Task: estimate the PBEsol on r2SCAN geometries result for Mn on Ta's site in Ta (Im-3m) (remark: not checked against measurements).
Answer: impurity formation energy of Mn with μ_Mn = E_bulk(Mn) 0.08 eV

Task: estimate the scalar-relativistic ωB97M-V result for the sodium–tin neutral-atom pair in isolation (lowest-energy electronic solution found, vs. two non-interacting atoms) (remark: not checked against measurements).
Answer: energy relative to the separated atoms at R = 1.2 Å 40.59 eV, energy relative to the separated atoms at R = 1.3 Å 27.04 eV, energy relative to the separated atoms at R = 1.4 Å 18.43 eV, energy relative to the separated atoms at R = 1.5 Å 12.78 eV, energy relative to the separated atoms at R = 1.6 Å 8.936 eV and energy relative to the separated atoms at R = 1.8 Å 4.236 eV

Q: What does r2SCAN+rVV10 give for the reaction Si2H6(g) + Cl* → SiH3* + SiH3Cl(g) (exchange with a surface group; the two bonds swap partners) at a surface Si atom on chlorine-terminated Si(111) surface (1.15 nm² supercell)?
A: The ΔZPVE from isolated reactants to isolated products is 0.04 eV.

Task: estimate the r2SCAN on r2SCAN+rVV10 geometries result for a surface O atom (bonded to Si, and to Si of the adsorbate; 0.3 Å below the adsorbate-free surface's top heavy atom; one of 2 alike) beside the adsorbed product of the step O-H* + O-SiCl3* → (O)2SiCl2* + HCl (earlier: SiCl4 binds at O-H and loses Cl as HCl) on a-SiO2 with OH coverage of 4.1 nm⁻² (θ = 0.69 nm⁻²) (remark: one small patch, and a learned potential made the glass; the surface is metastable, as it has a lower form; the product may have lower forms).
Answer: ground-state QTAIM charge of O -1.61 e, atoms-in-molecules (AIM) charge on O with the core vacancy present and its charge counted -0.90 e and initial-state O 1s CLS range over like atoms (max − min) 0.24 eV